r2SCAN+rVV10 gives an unsupported 8-cation-layer Hf<sub>0.5</sub>Zr<sub>0.5</sub>O<sub>2</sub> (011) slab cleaved from the centrosymmetric orthorhombic Pbcn phase (orientation given in the axes of a 4.9 × 5.7 × 5.2 Å cell, Hf planes alternating with Zr planes, 3 H<sub>2</sub>O per surface, in-plane cell area 38 Å²) (remark: not checked against measurements; sensitive to the arrangement of H) a mean cation–O bond length for 2-coordinate O on the lower-vacuum-level side of 1.98 Å, an average QTAIM atomic charge of O coordinated to 2 cations at the surface with the lower vacuum level of -1.28 e, a mean cation–O bond length for 3-coordinate O on the lower-vacuum-level side of 2.12 Å, an average QTAIM atomic charge of O coordinated to 3 cations at the surface with the lower vacuum level of -1.33 e, a mean bond distance of OH attached to 1 cation on the side with the lower vacuum level of 2.09 Å and a mean Bader charge on OH coordinated to 1 cation on the lower-vacuum-level side of -0.70 e.
r2SCAN+rVV10 predicts that a substrate-free film of 2 cation layers cut parallel to (110) from crystalline SnO<sub>2</sub> of the α-PbO<sub>2</sub> structure type (Pbcn) (4.7 x 5.7 x 5.2 Å reference cell for hkl, uncovered surfaces) (remark: not checked against measurements) has an average metal–oxygen bond distance for surface O bonded to 2 cations of 1.98 Å, an average net atomic charge (Bader) of surface oxygen with 2 cation neighbors of -1.19 e, an average metal–oxygen bond distance for surface O bonded to 3 cations of 2.06 Å and an average net atomic charge (Bader) of surface oxygen with 3 cation neighbors of -1.27 e.
r2SCAN+rVV10 gives an unsupported 6-cation-layer slab model of the rutile (P42/mnm) GeO<sub>2</sub> (110) surface (adsorbate-free (2 × 1) surface unit cell) (remark: not checked against measurements) an average metal–oxygen bond distance for surface O bonded to 2 cations of 1.79 Å, an average net atomic charge (Bader) of surface oxygen with 2 cation neighbors of -1.21 e, an average metal–oxygen bond distance for surface O bonded to 3 cations of 1.91 Å and an average net atomic charge (Bader) of surface oxygen with 3 cation neighbors of -1.27 e.